Computed values

Ru (0001), bare, reaction Ta(NtBu)(NMe2)3 → C10H26N4Ta* + H* (by C-H scission; Ta(NtBu)(NMe2)3 = (tert-butylimido)tris(dimethylamido)tantalum) at a full inhibitor layer of butanethiol (bound by BuSH → C4H9S* + ½ H2; 5.7 per nm²), less one molecule per cell,, 1.57 nm² periodic slab model by r2SCAN+rVV10 (remark: an unconfirmed saddle) → d(C–H) of the reacting pair at the TS 1.73 angstrom, d(H–Ru) of the reacting pair at the TS 1.67 angstrom, d(C–Ru) of the reacting pair at the TS 2.45 angstrom